We ran HSE06 on orthorhombic Hg₂Cd₂MgS₅ (Imm2) and found that its calculated energy gap is 1.53 eV.
When a 2D sheet of trigonal Zr₃S₅Te (P31m) (3 monolayers) is calculated with LDA, the calculated energy gap is 0.65 eV.